compound & case & theory & remark & decadic logarithm of the forward rate coefficient in s⁻¹ at 200 °C & decadic logarithm of the forward rate coefficient in s⁻¹ at 300 °C & decadic logarithm of the forward rate coefficient in s⁻¹ at 400 °C \\
\hline
surface reaction IrH(CO)$_{4}$(ads) → IrH(CO)$_{3}$(ads) + CO(ads) on NH-covered Ir(111) (5.8 NH per nm²) & A = 1.03 nm² & harmonic transition-state theory on rev-vdW-DF2 & this method missed its lab check on clean surfaces' barriers; the layer rearranges into a higher form than its reference, and a lower one may exist; an adsorbed state may be short-lived; an earlier saddle may be higher; may be too fast, as any rise to the separated fragments isn't counted & 11.7 & 11.9 & 12.1 \\